Computed values

With AMSET without the carriers' screening of phonons (r²SCAN's bands fitted to HSE06's, with spin-orbit coupling), we obtain for Al2GeTe (space group I-42d) a Fröhlich scattering fraction for holes in the impurity-free crystal at 600 K of 88 %, an AMSET peak σS² along the most favorable axis divided by σS² along the least favorable axis at equal p-type doping and 600 K of 1.1, a doping-optimised p-type AMSET power factor along the most favourable axis at 600 K of 30.9 μW/(cm K²), a p-type conductivity at p = 10¹⁹ cm⁻³ and 600 K (AMSET) of 76 S/cm and a μh (p = 10¹⁹ cm⁻³, 600 K, AMSET) of 48 cm² V⁻¹ s⁻¹.

With AMSET without the carriers' screening of phonons (r²SCAN's bands fitted to HSE06's, with spin-orbit coupling), we obtain for LaGaSe2 (space group Pm) a Fröhlich scattering fraction for holes in the impurity-free crystal at 600 K of 97 %, an AMSET peak σS² along the most favorable axis divided by σS² along the least favorable axis at equal p-type doping and 600 K of 2.3, a doping-optimised p-type AMSET power factor along the most favourable axis at 600 K of 17.8 μW/(cm K²), a p-type conductivity at p = 10¹⁹ cm⁻³ and 600 K (AMSET) of 53 S/cm and a μh (p = 10¹⁹ cm⁻³, 600 K, AMSET) of 33 cm² V⁻¹ s⁻¹.

With AMSET without the carriers' screening of phonons (r²SCAN's bands fitted to HSE06's, with spin-orbit coupling), we obtain for zinc-blende GaP (space group F-43m) a Fröhlich scattering fraction for holes in the impurity-free crystal at 600 K of 86 %, an AMSET peak σS² along the most favorable axis divided by σS² along the least favorable axis at equal p-type doping and 600 K of 1.0, a doping-optimised p-type AMSET power factor along the most favourable axis at 600 K of 51.1 μW/(cm K²), a p-type conductivity at p = 10¹⁹ cm⁻³ and 600 K (AMSET) of 82 S/cm and a μh (p = 10¹⁹ cm⁻³, 600 K, AMSET) of 51 cm² V⁻¹ s⁻¹.